We ran r2SCAN on Sc at the Σ5 (310)[001] symmetric tilt grain boundary in fcc Cu (substituting for Cu, 2.47 solute atoms per nm²) and found that its shortest Sc-Cu distance is 2.72 Å, its Bader charge of the Sc solute is 1.63 e and its expansion normal to the boundary, relative to the clean one is 0.13 Å.